First-principles data

intermetallic DyNiIn in P-62m, No. 189 | r2SCAN meta-GGA | crystallographic density Dx 9.40 g/cm^3 | energy relative to competing phases 5 meV per atom | D(EF) 0.91 per eV per atom
N2SbTh2 in I4/mmm, No. 139, (001)-oriented surface | r2SCAN+rVV10 | electron work function 5.23 eV
CsInZr2O6 in P-1 | r2SCAN+rVV10 | crystallographic density Dx 5.13 g/cm^3 | energy relative to competing phases 44 meV per atom | cohesive energy (E_coh) 6.21 eV per atom
sodium magnesium scandium bromide NaMgScBr6 in C2, No. 5 | r2SCAN+rVV10 | formation enthalpy -1.83 eV per atom
intermetallic Cs2Pd3Bi in R-3m, No. 166, (0001)-oriented surface | r2SCAN meta-GGA (remark: perhaps lowered by a distortion) | surface energy γ 0.16 J/m^2
O5Si2Tl2 in P321, No. 150 | HSE06 hybrid DFT | computed minimum direct band gap 4.02 eV
α-GaGeTe | r2SCAN+rVV10 | mean atomic volume 27.7 Å³/atom
cesium lanthanum rhodium arsenide CsLaRh4As4 in P4/mmm, No. 123, (001)-oriented surface, alternate slab termination | r2SCAN+rVV10 | surface energy γ 0.70 J/m^2
Heusler Rh2SnZr in Fm-3m, No. 225 | r2SCAN meta-GGA | crystallographic density Dx 10.12 g/cm^3 | energy relative to competing phases 46 meV per atom | cohesive energy (E_coh) 5.75 eV per atom | D(EF) 0.82 per eV per atom
TiN: the TiN(001) surface with 1 Al and 2 H added, structure ab9d4a | Our DFT code (PBEsol) | total energy change from the initial state -1.07 eV
BiIO6 in R3, No. 146 | HSE06 hybrid DFT | computed minimum direct band gap 2.75 eV
promethium rhodium arsenide PmRhAs in I41md, No. 109 | r2SCAN meta-GGA | crystallographic density Dx 8.57 g/cm^3 | energy relative to competing phases 21 meV per atom | D(EF) 0.46 per eV per atom
intermetallic Tb2Ni2Cd3 in Cmmm, No. 65 | r2SCAN meta-GGA | crystallographic density Dx 8.91 g/cm^3 | energy relative to competing phases 26 meV per atom | D(EF) 0.54 per eV per atom
LaTmSiO5 in C2/c | r2SCAN meta-GGA | formation enthalpy -3.66 eV per atom
LaNaPo2 in R-3m, No. 166, H interstitial defect | the study of a defect (r2SCAN+rVV10, against HSE06's band edges) | E_f(defect) at EF = (EV + EC)/2 for the most favorable chemical potentials 1.37 eV
SiC: 4H-SiC with 2 C, 1 F and 1 N added, in charge state +1, structure f2a7f3 | Our DFT code (PBEsol) | total energy change from the initial state -1.80 eV
Be4ISbTe2 in I-42m, No. 121 | r2SCAN+rVV10 | magnetization M 0.00 μB per atom
rhodium indium germanide Rh2InGe in Pmmn, No. 59 | DFT (PBEsol) | crystallographic density Dx 9.66 g/cm^3 | D(EF) 0.37 per eV per atom
ThCr2Si2-type Ir2Si2Y | r2SCAN meta-GGA | crystallographic density Dx 10.74 g/cm^3 | energy relative to competing phases -104 meV per atom | cohesive energy (E_coh) 6.71 eV per atom | D(EF) 0.35 per eV per atom
Si: the Si(001) surface with 3 O and 1 H added, structure 530e81 | Our DFT code (PBEsol) | total energy change from the initial state -0.24 eV
LaNi in Cmcm | r2SCAN+rVV10 | mean atomic volume 22.3 Å³/atom
LiPS4Zn in I-4, No. 82 | r2SCAN+rVV10 | magnetization M 0.00 μB per atom
0.92 µm of Ga3InP4, doped to 1e15 cm⁻³ | VASP (mBJ) (remark: an upper limit) | log10 of the tunneling current density at breakdown -20 A/cm²
InP doped with beryllium to 1×10¹⁶ cm⁻³ and strained by −0.4% | VASP (r2SCAN) | dopant binding energy EB 36.8 meV | r_rms 2.78 nm | carrier freezeout temperature (Tfo) 94.2 K